r2SCAN predicts that Cu<sub>2</sub>CdSiSeTe<sub>3</sub> (Cm) (-3% uniaxial strain along [100], other dimensions held) has a calculated minimum direct band gap of 0.766 eV.